Calculated properties

r2SCAN meta-GGA predicts that Fr2RhF5 in P4/mmm (-3% biaxial strain in the (001) plane, other dimensions held) has a maximum site-projected spin moment of 0.000 Bohr magnetons, an elastic strain energy of 6.405 meV per atom and an average in-plane stress (tensile positive) of -1.580 GPa.
HISS predicts that VRb₂F₄ in I4/mmm has a maximum site-projected spin moment of 2.458 Bohr magnetons.
PBEsol+SOC predicts that CaVZnF6 in P312 has a maximum site-projected spin moment of 2.661 Bohr magnetons and a maximum absolute site-resolved orbital moment m_orb of 0.042 Bohr magnetons.
HSE06 hybrid DFT gives PbFeF₆ in R-3 a maximum site-projected spin moment of 4.200 Bohr magnetons.
HSE12s predicts that rhombohedral NiF₃ in R-3c has a maximum site-projected spin moment of 1.256 Bohr magnetons.
mBJ predicts that thortveitite-type Co₂As₂O₇ (at a pressure of 5 GPa) has a maximum site-projected spin moment of 2.823 Bohr magnetons.
TPSSh predicts that FeSc₂KO₆ in R-3 (in the unit cell of KLa₂FeO₆) has a maximum site-projected spin moment of 2.542 Bohr magnetons.
HISS gives MnCaF₆ in R-3 (-4.5% uniaxial deformation along [0001], cell otherwise fixed) a maximum site-projected spin moment of 2.651 Bohr magnetons, an elastic strain energy of 3.799 meV per atom and a σ (uniaxial, tension positive) of -1.659 GPa.
DFT (PBEsol) gives FeK₂GeTe₄ in I-42m (+1% [001] uniaxial strain) a maximum site-projected spin moment of 3.243 Bohr magnetons, an elastic strain energy of 0.527 meV per atom and a σ (uniaxial, tension positive) of 0.540 GPa.
v2-sregTM gives Mn₃MgSe₃Te in P3m1 (remark: not the ground state) a maximum site-projected spin moment of 4.410 Bohr magnetons.
OFR2 predicts that MnSiO₃ in R-3 has a maximum site-projected spin moment of 4.411 Bohr magnetons.
TPSSh predicts that Al₃Gd₂LaTe₆ in P1 has a maximum site-projected spin moment of 6.788 Bohr magnetons.
r2SCAN meta-GGA predicts that L12-ordered Pt₃Co (+3.6% [110]/[001] shear strain) has a maximum site-projected spin moment of 2.282 Bohr magnetons, an elastic strain energy of 7.238 meV per atom and a shearing stress of 4.457 GPa. In the lab, unstrained Pt3Co (L1_2 ordered, Pm-3m) shows an ordered moment of 1.64 μB (for Co, bulk, chemically ordered, polarized neutron scattering).
r2SCAN meta-GGA predicts that VRb₂Cl₃F in Immm (+2.4% uniaxial deformation along [001], cell otherwise fixed) (remark: not the ground state) has a maximum site-projected spin moment of 2.413 Bohr magnetons, an elastic strain energy of 2.078 meV per atom and a σ (uniaxial, tension positive) of 1.028 GPa.
BEEF-vdW predicts that Gd₂Si₂O₇ in C2/m (at a pressure of 10 GPa) has a maximum site-projected spin moment of 6.760 Bohr magnetons.
DFT (PBEsol) predicts that Co7Cu in Fm-3m has a maximum site-projected spin moment of 1.627 Bohr magnetons, a VRH Poisson's ratio of 0.300, a longitudinal wave speed cL in a polycrystal of 6.389 km s⁻¹, a polycrystalline transverse sound velocity of 3.417 km s⁻¹ and a Debye temperature from elastic constants of 519.0 K.